First-principles data

According to PBEsol on r2SCAN+rVV10 geometries, a zero-bias junction of FE Hf$_{0.5}$Zr$_{0.5}$O$_2$(001) (Pca2_1) with Ti-terminated TiN(111) on both sides (film 8 cation planes thick, ordered alloy, rock-salt TiN strained in-plane to the film, abrupt one-domain model, polarization measured against cubic fluorite, Mo-for-metal substitution in the electrode's first plane at the top interface, polarization toward the top interface) (remark: the same calculation in HSE06 missed its lab check) has an electron barrier height for polarization directed away from the interface of 0.80 eV, an E$_C$ − E$_F$ at the interface that the polarisation points towards of 1.69 eV, a Schottky barrier for holes Φ$_{Bp}$ (P away from the contact) of 3.26 eV and a hole barrier Φ$_h$ at the interface with positive bound polarization charge of 2.37 eV.

At the PBEsol with a finer k-mesh on r2SCAN+rVV10 geometries level, a parallel-plate capacitor of wurtzite-type Al$_{0.67}$Sc$_{0.33}$N(0001) with both Mo(110) plates grounded (8 cation planes thick, ordered alloy with zigzag chains of the rarer cation, bcc Mo strained to fit the film, single domain, with Mg in place of all the outermost cations at its top interface, polarized away from the top interface) (remark: the same calculation in HSE06 missed its lab check) shows an electron barrier height for polarization directed away from the interface of 1.32 eV, an E$_C$ − E$_F$ at the interface that the polarisation points towards of 1.05 eV, a Schottky barrier for holes Φ$_{Bp}$ (P away from the contact) of 1.39 eV and a hole barrier Φ$_h$ at the interface with positive bound polarization charge of 1.66 eV.